DFT results

At the rev-vdW-DF2 level, a single Mg-for-Ti substitution 1.0 Å deep in the Si-terminated C49-TiSi₂(021) slab (a < c < b, Mg relaxes to an off-lattice position) (remark: the real surface would probably be partly covered by its own adatoms) shows a height h of Mg above the top atoms of the bare surface of 0.07 angstrom, a shift of Mg from its lattice site of 1.13 angstrom, a distance from the magnesium atom to its nearest silicon neighbor of 2.60 angstrom, a QTAIM charge of Mg of 1.44 e and a maximum atomic displacement d_max in the host of 0.17 angstrom.